Cu at the Σ13 (31-40)[0001] symmetric tilt grain boundary in hcp Ru, one solute atom per 0.83 nm² by DFT (r2SCAN) (remark: not checked against measurements; the host has moments that may be an artifact) → ΔE_seg,FS from substitutional bulk Ru, minimum-energy site on either fracture surface, negative if bound -1.53 eV